DFT results

Calculations on GaPt2PdSc4 (space group R-3m, rhombohedral) (+1.5% [0001] uniaxial strain, lateral dimensions fixed) with PBEsol yield a calculated band gap of 0.0 eV.
With r2SCAN, we obtain for BiScNa2Se2S2 (space group P2/m, monoclinic) ((001) biaxial strain, ε = +0.5%) a hole mass (harmonic mean over directions) of 0.441 m_e, a median energy of the optical transitions of 4.572 eV, an energy relative to the unstrained cell of 0.362 meV/atom and a mean in-plane stress, positive in tension of 0.560 GPa.
With HSE06, we obtain for a 2D slab of ordered SnSe0.5Te0.5 an electron affinity of 3.2 eV.
With OFR2, we obtain for MnRu2Sb (space group Fm-3m) an energy of formation of -0.1 eV per atom.
With LDA, we obtain for AuSr2LiO4 (space group P4/mmm, tetragonal) a hole mass (harmonic mean over directions) of 1.191 m_e, a shear modulus (Hill average) of 56.64 GPa, a Young's modulus (Hill average) of 144.6 GPa, an elastic constant C11 of 260.2 GPa and an elastic constant C12 of 67.29 GPa.
Calculations on Pb3Ag7 (space group C2/m, monoclinic) with r2SCAN yield a volume of 21 Å³ per atom.
Calculations on WFe2Ni (space group P4/mmm) with PBEsol yield a lattice constant a of 3.609 Å, a lattice constant c of 3.517 Å, a density of 12.84 g/cm³, a mean distance to the nearest neighbour of 2.519 Å, a shortest distance from Fe to its first shell of neighbours of 2.519 Å and a longest distance from Fe to its first shell of neighbours of 2.552 Å.
Calculations on SnFe7 (space group I4/mmm, tetragonal) (-1% [001] uniaxial strain) with r2SCAN yield a net moment of 2.2 μB per atom.
Calculations on GaInAg2Y4 (space group R-3m, rhombohedral) with PET-OMat-S (machine-learned potential) yield an energy of formation of -0.5 eV per atom.
Calculations on Sb2As2Se3Te3 (space group R3m, rhombohedral) with r²SCAN+D3(BJ) yield a calculated smallest direct gap of 0.347 eV.
Calculations on titanium ditelluride (TiTe2) (space group P63/mmc, hexagonal) with vdW-DF-cx yield a density of states within about 0.2 eV of the Fermi level of 0.523 states/eV per atom.
Calculations on Zr6AuBi2 (space group P-62m) with SevenNet-0 (machine-learned potential) yield a lowest optical phonon at the zone centre (negative if imaginary) of 28.51 cm⁻¹.